MgSn5O6 in P4mm | r2SCAN+D3(BJ) (remark: doubtful: it includes the strain energy of another functional's geometry) | ΔE_f -1.6 eV per atom
orthorhombic Au₃Sb in Pmm2 | AM05 | ΔE_f 0.1 eV per atom
monoclinic Hf₂CaBaO₆ in Pm, uniaxial ε_[010] = +2.25%, ε_⊥ = 0 | GGA-PBEsol | mean NN distance 2.157 Å | distance from barium to the closest atom in its first coordination shell 2.829 Å | longest Ba–neighbour distance in the first coordination sphere 3.092 Å
Pt3Se4Te2 in P3m1, +1% biaxial strain in the (0001) plane | r2SCAN+rVV10 | DOS near E_F (about ±0.2 eV) 0.294 states/eV per atom